{"compound": "HfTiO4", "space_group": "I41md", "system": "+3.6% uniaxial strain along [001], other dimensions held", "method": "DD-PBE0+SOC", "calculated smallest direct gap [eV]": 4.076}
{"compound": "AgCu4Pt4Ti", "space_group": "Pmmm, orthorhombic", "system": "-1.5% (100) biaxial strain", "method": "EAM (force field)", "remark": "doubtful: it relaxed to a cell whose proportions differ from the given one's by over 8%", "energy relative to the unstrained cell [meV/atom]": 4.596, "mean in-plane stress, positive in tension [GPa]": -3.565}
{"compound": "Ag2LaZn", "space_group": "R-3m, rhombohedral", "method": "PET-OMAD-S (machine-learned potential)", "lowest optical phonon at the zone centre (negative if imaginary) [cm⁻¹]": 50.31}
{"compound": "HgSeTeZn", "space_group": "P3m1, trigonal", "system": "+3% (001) biaxial strain", "method": "HSE", "calculated band gap [eV]": 0.26}
{"compound": "Ga2NSb", "space_group": "Cm", "method": "GGA-PBEsol", "lowest optical phonon at the zone centre (negative if imaginary) [cm⁻¹]": 47.52}
{"compound": "H4Pb", "space_group": "C2/c, monoclinic", "system": "at 8 GPa", "method": "rVV10", "density of states within about 0.2 eV of the Fermi level [states/eV per atom]": 0.061}
{"compound": "BeSe", "space_group": "P42/mnm", "system": "-2% uniaxial strain along [001]", "method": "PBEsol0", "calculated smallest direct gap [eV]": 5.000, "energy relative to the unstrained cell [meV/atom]": 3.504, "uniaxial stress, positive in tension [GPa]": -3.053, "experimental value": "unstrained BeSe (zincblende, F-43m): smallest direct gap = 5.5 eV (direct gap at zone centre)"}
{"compound": "AuCIrY2", "space_group": "P4/mmm, tetragonal", "method": "rMS-RPBEl", "volume [Å³/atom]": 19.4}
{"compound": "SrZn2Ga3", "space_group": "P6/mmm", "method": "HSEsol", "density of states within about 0.2 eV of the Fermi level [states/eV per atom]": 0.337}
{"compound": "Ga2Ta3Zr", "space_group": "Fmm2, orthorhombic", "method": "WC", "remark": "doubtful: it includes the strain energy of another functional's geometry", "energy of formation [eV/atom]": -0.30}
{"compound": "Na4Ni5Pd", "space_group": "Cm, monoclinic", "method": "HISS", "remark": "doubtful", "energy of mixing from Na2Pd3 and Na2Ni3 in the Immm structure [meV/atom]": -89.72}
{"compound": "HfO8Sn3", "space_group": "Pm, monoclinic", "system": "in the unit cell of HfTi3O8", "method": "GGA-PBEsol", "calculated band gap [eV]": 2.35}